Simulation summary

Q: What does Stillinger-Weber (force field) give for a freestanding sheet of WSe2 (isotropic in-plane strain of +1%) (remark: without LO-TO splitting)?
A: The highest Γ-point phonon frequency is 364 cm-1.

Q: What does DFT-PBEsol give for hexagonal LaBr3 (P63/m) (-1.2% biaxial strain in the (0001) plane) (remark: without LO-TO splitting)?
A: The highest Γ-point phonon frequency is 159 cm-1.

Q: What does DFT-PBE give for a freestanding sheet of CoCl2 (remark: without LO-TO splitting)?
A: The highest Γ-point phonon frequency is 243 cm-1.

Q: What does vdW-DF-C09 give for rhombohedral MgGeN2 (R-3m) (+2% biaxial strain parallel to (0001), zero out-of-plane strain) (remark: without LO-TO splitting)?
A: The highest Γ-point phonon frequency is 627 cm-1.

Q: What does DFT-PBE give for Tl3NbSe4 (I-43m) (remark: without LO-TO splitting)?
A: The highest Γ-point phonon frequency is 303 cm-1.

Task: estimate the SevenNet-0 (machine-learned potential) result for orthorhombic HfNbTiN3 (Imm2) (remark: without LO-TO splitting).
Answer: highest Γ-point phonon frequency 478 cm-1

Q: What does MACE-MPA-0 (machine-learned potential) give for tetragonal Li2Ag3 (I4/mmm) (remark: without LO-TO splitting)?
A: The highest Γ-point phonon frequency is 312 cm-1.

Q: What does PET-MAD-S 1.6 (machine-learned potential) give for Pb4TeSe3 (Pm-3m) (-3.6% uniaxial strain along [111], other dimensions held) (remark: without LO-TO splitting)?
A: The highest Γ-point phonon frequency is 98 cm-1.

Q: What does DFT-PBE give for In2PAs (P-4m2) (remark: without LO-TO splitting)?
A: The highest Γ-point phonon frequency is 281 cm-1.

Q: What does DFT-PBE give for tetragonal WPt (P4/mmm) (uniaxial strain ∥ [110]: -4.5%) (remark: without LO-TO splitting)?
A: The highest Γ-point phonon frequency is 164 cm-1.

Task: estimate the DFT-PBEsol result for Sn2CGe (P3m1) (remark: without LO-TO splitting).
Answer: highest Γ-point phonon frequency 554 cm-1

Task: estimate the PET-OMat-S (machine-learned potential) result for orthorhombic TiTaNbCo9 (Amm2) (remark: without LO-TO splitting).
Answer: highest Γ-point phonon frequency 264 cm-1

Task: estimate the PET-OMat-S (machine-learned potential) result for tetragonal RbLi2PbSe4 (I4mm) (remark: without LO-TO splitting).
Answer: highest Γ-point phonon frequency 419 cm-1

Task: estimate the optB86b-vdW result for SiSn (Pmma) (remark: without LO-TO splitting).
Answer: highest Γ-point phonon frequency 392 cm-1

Q: What does PET-OMAD-S (machine-learned potential) give for a freestanding sheet of GeSe (remark: without LO-TO splitting)?
A: The highest Γ-point phonon frequency is 246 cm-1.

Task: estimate the PET-OMAD-S (machine-learned potential) result for WMoN2 (Pmm2) (remark: without LO-TO splitting).
Answer: highest Γ-point phonon frequency 536 cm-1